First-principles data

| crystal | symmetry | system | functional | remark | result | measured |
|---|---|---|---|---|---|---|
| AgHg2GaSe2S2 | Cm | - | PBEsol | - | volume 25 A^3/atom | - |
| rhombohedral aluminum tin sulfide (AlSnS<sub>2</sub>) | R-3m, no. 166 | - | PBEsol | - | enthalpy of formation -0.8 eV/atom | - |
| MgZn7SSe7 | P3m1 | - | M05-2X | - | calculated lowest direct band-gap energy E<sub>dir</sub> 5.071 eV | - |
| rhombohedral B<sub>2</sub>NAs | R3m, no. 160 | - | PBEsol | - | N(E) within ~0.2 eV of E<sub>F</sub> 0.069 states/eV per atom | - |
| uzonite (As<sub>4</sub>S<sub>5</sub>) | - | at p = 1 GPa | r²SCAN+D3(BJ) | without LO-TO splitting | top zone-centre optical mode 385 1/cm | - |
| tetragonal calcium platinum phosphide (CaPt<sub>3</sub>P) | I4mm, no. 107 | - | HSE06 | - | calculated E<sub>g</sub> 0.0 eV | CaPt3P (antiperovskite-based tetragonal, P4/nmm): band gap 0 eV (a metal, no gap) |
| orthorhombic Ga<sub>2</sub>BiAsO<sub>8</sub> | Cmmm, no. 65 | - | PBEsol | - | volume 11 A^3/atom | - |
| tetragonal silver gallium germanide (AgGa<sub>2</sub>Ge) | P4/mmm, no. 123 | - | PBEsol | without LO-TO splitting | top zone-centre optical mode 152 1/cm | - |
| tetragonal Ta-Ti-Ru compound TaTi<sub>2</sub>Ru<sub>3</sub> | P4/mmm, no. 123 | - | HSE06 | - | enthalpy of formation -0.9 eV/atom | - |
| Ti5Mo3 | Im-3m | - | EAM (force field) | without LO-TO splitting | top zone-centre optical mode 324 1/cm | - |
| TlPbFCl2 | P21/m | - | rVV10 | - | volume 27 A^3/atom | - |
| rhombohedral strontium palladium bismuth oxide (SrPdBi<sub>2</sub>O<sub>6</sub>) | R3, no. 146 | - | PBEsol | - | softest optical mode frequency at q = 0 (negative if unstable) 75.71 1/cm | - |
| XA-type Fe<sub>2</sub>CoSi | - | +1.5% equibiaxial strain in (001) | SCAN+rVV10 | - | volume 11 A^3/atom | - |
| Li2CdI4 | P-42m | -1.2% biaxial strain in the (001) plane | LDA | - | softest optical mode frequency at q = 0 (negative if unstable) 37.54 1/cm; relative permittivity ε<sub>r</sub> (electronic contribution, averaged over directions) 4.223; n<sub>∞</sub> (orientational average) 2.055; Δn (n<sub>e</sub> − n<sub>o</sub>) -0.018 | - |
| Mg2Al2O5 | Ima2 | - | r²SCAN+D3(BJ) | - | enthalpy of formation -3.1 eV/atom | - |
| orthorhombic mercury iodide (HgI<sub>2</sub>) | Cmc2<sub>1</sub>, no. 36 | at p = 2 GPa | r²SCAN+D3(BJ) | without LO-TO splitting | top zone-centre optical mode 189 1/cm | HgI2 (red, P42/nmc) at ambient pressure: highest zone-centre phonon 144 cm⁻¹ (single crystal, B1g mode; some weaker modes not observed, Raman) |
| rhombohedral Al<sub>7</sub>P<sub>2</sub>As<sub>3</sub>Sb<sub>2</sub> | R3m, no. 160 | - | LDA | - | enthalpy of formation -0.4 eV/atom | - |
| HgZnTe2 | P-4m2 | +3% biaxial strain in the (001) plane | r²SCAN | - | perpendicular strain ε<sub>⊥</sub> along the (001) normal -3.792 % | - |
| AlGaPSb | Cc | - | HSE06 | - | calculated E<sub>g</sub> 1.8 eV | - |
| tetragonal La<sub>2</sub>Zn<sub>2</sub>PSbO<sub>2</sub> | P4mm, no. 99 | -1.5% [100] uniaxial strain | PBEsol | without LO-TO splitting | top zone-centre optical mode 427 1/cm | - |
| Mo2Ru2CoIrSi6 | Fmm2 | - | HSE06 | - | volume 15 A^3/atom | - |
| SnGe3Se3Te | Pm | -2.4% biaxial strain in the (001) plane, other dimensions held | r²SCAN+rVV10 | - | softest optical mode frequency at q = 0 (negative if unstable) 35.25 1/cm | - |
| monoclinic strontium chromium niobium oxide (Sr<sub>2</sub>CrNbO<sub>6</sub>) | C2/m, no. 12 | +2% [010] uniaxial strain | PET-OMat-S+D3(BJ) (machine-learned potential) | not the ground state; without LO-TO splitting | top zone-centre optical mode 804 1/cm | - |
| Ag2Pb2S3 | C2/m | - | HSE06 | - | calculated E<sub>g</sub> 1.2 eV | - |